| Formula | Space group | Case | Theory | Remark | Highest zone-center phonon [cm⁻¹] |
|---|---|---|---|---|---|
| BaCaBiPO₆ | R3 | - | r²SCAN | without LO-TO splitting | 747 |
| ZrSe₂ | R-3m | on the lattice of ZrS2 | r²SCAN+D3(BJ) | without LO-TO splitting | 286 |
| cubic spinel CdIn₂O₄ | - | - | GGA-PBEsol | without LO-TO splitting | 581 |
| CsAuPbTe₂ | Cmme | - | r²SCAN | without LO-TO splitting | 189 |
| MnAl2 | P6/mmm | - | SevenNet-l3i5 (machine-learned potential) | not the ground state; without LO-TO splitting | 472 |
| Ta₂VMoGa₂ | P-4m2 | on the lattice of Hf2VMoGa2 | PET-OMat-S (machine-learned potential) | without LO-TO splitting | 250 |
| CrCo₅ | P-62m | - | GGA-PBEsol | doubtful; without LO-TO splitting | 320 |
| Ti₆IrBi | Pm-3 | - | r²SCAN | without LO-TO splitting | 319 |
| KRb₃Pt₂H₄ | P-4m2 | -1.6% uniaxial strain along [100] | GGA-PBEsol | without LO-TO splitting | 2007 |
| Fr2CuAgTiS4 | C222 | - | GGA-PBEsol | without LO-TO splitting | 420 |
| Ti3Fe2Zn | P4/mmm | at 7.5 GPa | HSEsol | without LO-TO splitting | 395 |
| MoCo₃ | P6₃/mmc | on the lattice of MoRh3 | r²SCAN | doubtful; without LO-TO splitting | 182 |
| HfSnSe4 | P2/m | - | vdW-DF2 | without LO-TO splitting | 195 |
| Au₂Al₂SSe₃ | C2 | - | PET-OMAD-S+D3(BJ) (machine-learned potential) | without LO-TO splitting | 392 |
| FeSi-type PdAl | - | +2% biaxial strain in the (001) plane | r²SCAN | without LO-TO splitting | 334 |
| YRuSi | P4/nmm | - | PET-OMat-S (machine-learned potential) | without LO-TO splitting | 343 |